Calculated properties

Formula  Space group  System  Theory  Remark  Conduction band minimum below the vacuum level [eV]
ScSb₃Se₂Te₄  Pm  sheet, 1 layer  r2SCAN+rVV10  doubtful  4.40
In₃PAsSb (100)  Imm2  6.6 Å film  GGA-PBE  -  4.41